Calculated properties

unsupported 8-cation-layer (110) slab cleaved from ferroelectric o-ZrO2 (Pca21), c-axis polarization, 3 HCl added to each side of the slab, in-plane cell area 37 Å²; r2SCAN+rVV10 (remark: not checked against measurements); mean cation Bader charge in cation layer 1 (counted from the surface, mean of both faces) 2.64 e; mean cation Bader charge in cation layer 2 (counted from the surface, mean of both faces) 2.66 e; mean cation Bader charge in cation layer 3 (counted from the surface, mean of both faces) 2.68 e; mean cation Bader charge in cation layer 4 (counted from the surface, mean of both faces) 2.68 e
NH2/NH-terminated amorphous Si3N4 (4.3 NH2/nm², 4.3 NH/nm²), reaction [C2H4S2]H* + HfCl4 → [C2H4S2]HfCl3* + HCl at a full inhibitor layer of 1,2-ethanedithiol (bound by ethanedithiol + NH2* → C2H5S2* + NH3; 3.4 per nm²), less one molecule per cell,, surface cell area 1.16 nm²; rev-vdW-DF2//r2SCAN+rVV10 (remark: not checked against measurements; a lower path may exist; its edge-sharing tetrahedra may be unusually reactive; one patch of a glass that a learned potential made; the reference layer relaxed to a lower form; the slab has a lower form); transition-state energy (relative to the separated reactants) 0.28 eV; activation barrier (from the adsorbed state) 1.31 eV